SnCdSTe [R3m], in the PbSnSTe lattice by HSE → calculated band gap 0.6 eV
In4Sc [P2_1/m] by HSE → calculated band gap 0.0 eV
CoRu2MgC [P4/mmm] by HSE → calculated band gap 0.0 eV
NbZrLaO6 [P-31c] by r²SCAN → calculated band gap 4.3 eV
Sc3N [R-3c] by mBEEF → calculated band gap 0.0 eV
LiRbH2Br2Cl2 [C2], uniaxial ε_[010] = +2.4%, ε_⊥ = 0 by HSEsol → calculated band gap 5.6 eV
zincblende MgSe, strained +1.12% in shear between [001] and [110] by mBEEF → calculated band gap 3.8 eV; vs expt.: unstrained MgSe (zinc blende, F-43m): band gap = 4.05 eV (300 K)
PdLi2Ba [Cmcm] by GGA-PBEsol → calculated band gap 0.0 eV
Lu2CaO4 [Fd-3m] by r2SCAN-L → calculated band gap 3.9 eV
Mo3As [Pm-3n] by r²SCAN → calculated band gap 0.0 eV
ZnSiO3 [Pmma] by DD-r2SCANH → calculated band gap 6.3 eV
stannite SnCdCu2S4, -1% [110] uniaxial strain by HSE → calculated band gap 1.3 eV; vs expt.: unstrained SnCdCu2S4 (I-42m): band gap = 1.41 eV
zincblende SiGe [F-43m], -2.4% [001] uniaxial strain by MGGAC → calculated band gap 0.9 eV; vs expt.: Si0.5Ge0.5 (alloy, amorphous): optical gap = 1.43 eV (film, hydrogenated a-Si,Ge:H, about 50 at.% Ge, magnetron sputtered, Tauc plot)
Pd2Y2O5 [P4_2/m] by GGA-PBEsol → calculated band gap 1.3 eV
GaScN2 [P3m1] by GW (G0W0 from PBE) → calculated band gap 3.1 eV